| compound | case | functional | remark | E_TS(covered) − E_TS(clean), both relative to the gas phase [eV] |
|---|---|---|---|---|
| surface dissociation step H2(ad) → 2 H(ad) on iridium(211) with a pre-existing hydrogen coverage of 9.1 atoms per nm² | 1.09 nm² cell | rev-vdW-DF2 | this method missed its lab check on clean surfaces' barriers; a stray imaginary mode, so a lower structure may lie near; the saddle is mainly another motion than the bond's breaking; the clean surface's value is doubtful | 0.01 |